Simulation summary

| formula | case | theory | remark | energy of the crystal that it was cut from relative to the bulk monoclinic (P21/c) phase [meV per cation] |
|---|---|---|---|---|
| isolated slab with 8 metal-atom layers built from bulk P42/nmc HfO$_{2}$ in the (112) orientation | indexed on a 3.6 × 3.6 × 5.2 Å cell, with 1 × (O replaced by 2 F) on each face per 36 Å² cell | HSE06 on r²SCAN+rVV10 geometries | not checked against measurements | 154.7 |
| a free-standing (101) film of 8 cation layers cut from polar orthorhombic (Pca21) ZrO2 | polar axis c, with 1 × (3 O replaced by 2 N) on each face per 37 Å² cell, faces named by its polarization as cut | r²SCAN on r²SCAN+rVV10 geometries | not checked against measurements | 50.0 |